First-principles data

crystal, case, method, remark, result
α-cristobalite SiO2(101) with 4.9 single silanols per nm², "C atom (in C5H13O2Si; bonded to 2 H, C and Si) of the adsorbed product of the step O-H* + Si(nPr)(OMe)3 → O-Si(nPr)(OMe)2* + MeOH, coverage 0.61 per nm²", PBEsol ΔSCF on r2SCAN+rVV10 geometries, "its lab check passed, but had no case like this; the product may have lower forms", "C 1s BE (vs. E_vac of the adsorbate-free surface, one-point calibration to experiment) 290.28 eV"
gaseous (tert-butyl)phosphine (PH2(tBu)), "C atom (bonded to 3 C and P), isolated molecule", r2SCAN ΔSCF on r2SCAN+rVV10 geometries, -, C 1s core-electron binding energy (CEBE) relative to vacuum after calibration to a single measured line 290.77 eV; shift in C 1s core ionisation energy relative to carbon attached to 4 H in CH4 gas -0.07 eV; C 1s initial-state shift vs. C bound to 4 H in CH4(g) 1.33 eV; final-state effect on the C 1s core-electron binding energy shift from C bonded to 4 H in gaseous CH4 -1.40 eV
pristine β-Si3N4(0001), "C atom (bonded to 2 O and C, and to N of the surface) of intact adsorbed acetic acid, coverage 0.67 per nm²", r2SCAN ΔSCF on r2SCAN+rVV10 geometries, "its lab check passed, but had no case like this; the surface is metastable, as it has a lower form; at best metastable, as a reacted form is lower", "C 1s BE (vs. E_vac of the adsorbate-free surface, one-point calibration to experiment) 294.60 eV"
adsorbate-free Rh (111) facet, "C atom (bonded to 2 H, O and C; one of 4 alike) of intact adsorbed Si(OEt)4, coverage 1.01 per nm²", RPBE ΔSCF on r2SCAN+rVV10 geometries, "its lab check passed, but had no case like this; the hole is probably overscreened in this small cell", "C 1s core-level binding energy (CLBE, Fermi-level reference, aligned to one measured peak) 286.61 eV"